* intermetallic Ca4CuZn in P4/mmm, no. 123: DFT (PBEsol) bulk resistivity × MFP, basal plane 14.37 10⁻¹⁶ Ω m², c-axis resistivity scaling figure of merit (ρ0λ) 15.30 10⁻¹⁶ Ω m², Poisson's ratio from the Hill-averaged bulk and shear moduli 0.248, longitudinal sound velocity vl (polycrystalline) 4.195 km/s, shear sound speed (polycrystalline) 2.429 km/s, θD from the mean sound velocity 264.1 K
* intermetallic Sc3Pt2Ga in P4/mmm, no. 123: DFT (PBEsol) bulk resistivity × MFP, basal plane 10.87 10⁻¹⁶ Ω m², c-axis resistivity scaling figure of merit (ρ0λ) 23.20 10⁻¹⁶ Ω m², Poisson's ratio from the Hill-averaged bulk and shear moduli 0.328, longitudinal sound velocity vl (polycrystalline) 4.458 km/s, shear sound speed (polycrystalline) 2.256 km/s, θD from the mean sound velocity 289.7 K
* intermetallic ZnZr2Sn in I4/mmm, no. 139: r2SCAN meta-GGA bulk resistivity × MFP, basal plane 11.32 10⁻¹⁶ Ω m², c-axis resistivity scaling figure of merit (ρ0λ) 19.09 10⁻¹⁶ Ω m²
* Zr2Ru in I4/mmm: r2SCAN meta-GGA bulk resistivity × MFP, basal plane 8.281 10⁻¹⁶ Ω m², c-axis resistivity scaling figure of merit (ρ0λ) 20.43 10⁻¹⁶ Ω m²
* intermetallic BaSr2Ga in P4mm, no. 99: r2SCAN meta-GGA bulk resistivity × MFP, basal plane 27.45 10⁻¹⁶ Ω m², c-axis resistivity scaling figure of merit (ρ0λ) 46.50 10⁻¹⁶ Ω m²
* platinum, +1.5% biaxial strain in the (111) plane: LDA (VWN) bulk resistivity × MFP, basal plane 3.837 10⁻¹⁶ Ω m², c-axis resistivity scaling figure of merit (ρ0λ) 3.174 10⁻¹⁶ Ω m²
* intermetallic BaCaGa in I4mm, no. 107: r2SCAN meta-GGA bulk resistivity × MFP, basal plane 17.73 10⁻¹⁶ Ω m², c-axis resistivity scaling figure of merit (ρ0λ) 30.40 10⁻¹⁶ Ω m²
* BaPdSb in P-6m2, on the lattice of BaPdAs: r2SCAN meta-GGA bulk resistivity × MFP, basal plane 12.78 10⁻¹⁶ Ω m², c-axis resistivity scaling figure of merit (ρ0λ) 90.71 10⁻¹⁶ Ω m²